At the HSE level, BaCaZrTiO6 (F-43m) (remark: doubtful: it includes the strain energy of another functional's geometry) shows an energy relative to the composition-weighted average of Ba2ZrTiO6 and Ca2ZrTiO6 in their Fm-3m forms of 11.25 meV atom⁻¹.